Calculated properties

[r²SCAN shifted to the HSE06 gap with spin–orbit coupling] YOI (space group P4/nmm): refractive index at long wavelengths = 2.12, electronic permittivity = 4.50, refractive index at 589 nm = 2.19, birefringence at long wavelengths = 0.121, birefringence at 589 nm = 0.137, Abbe number = 25
[r²SCAN+rVV10 shifted to the HSE06 gap] Cs2TeCl4F2 (space group #139): refractive index at long wavelengths = 1.86, electronic permittivity = 3.47, refractive index at 589 nm = 1.94, birefringence at long wavelengths = 0.255, birefringence at 589 nm = 0.332, Abbe number = 14
[r²SCAN+U shifted to the HSE06 gap] Fe3B7O13I (space group R3c): refractive index at long wavelengths = 1.85, electronic permittivity = 3.42, refractive index at 589 nm = 1.88, birefringence at long wavelengths = 0.002, birefringence at 589 nm = 0.002, Abbe number = 40; vs experiment: Fe3B7O13I (boracite): size of the birefringence 0.002 (single crystal, 298 K, switchable, sign reverses on 180° ferroelectric switching, light along polar axis)
[r²SCAN+rVV10 shifted to the HSE06 gap] Na3Tl3HgCl8 (space group #166): refractive index at long wavelengths = 1.87, electronic permittivity = 3.48, refractive index at 589 nm = 1.92, birefringence at long wavelengths = 0.052, birefringence at 589 nm = 0.058, Abbe number = 24
[r²SCAN shifted to the HSE06 gap] SrAg2SiSe2S2 (space group C2): refractive index at long wavelengths = 2.47, electronic permittivity = 6.08, refractive index at 589 nm = 2.64, birefringence at long wavelengths = 0.181, birefringence at 589 nm = 0.236, onset of direct absorption at 1 per μm = 2.72 eV
[r²SCAN+rVV10 shifted to the HSE06 gap] Al5Sb3Se3 (space group #25): refractive index at long wavelengths = 2.74, electronic permittivity = 7.53, refractive index at 589 nm = 3.05, birefringence at long wavelengths = 0.023, birefringence at 589 nm = 0.064, onset of direct absorption at 1 per μm = 2.26 eV
[r²SCAN shifted to the HSE06 gap] Er2CF2 (space group #164): refractive index at long wavelengths = 2.45, electronic permittivity = 6.02, refractive index at 589 nm = 2.94, birefringence at long wavelengths = 0.248, birefringence at 589 nm = 0.692, onset of direct absorption at 1 per μm = 2.20 eV
[r²SCAN shifted to the HSE06 gap] LiEuCu2F8 (space group I422): refractive index at long wavelengths = 1.55, electronic permittivity = 2.40, refractive index at 589 nm = 1.57, birefringence at long wavelengths = 0.034, birefringence at 589 nm = 0.039, Abbe number = 36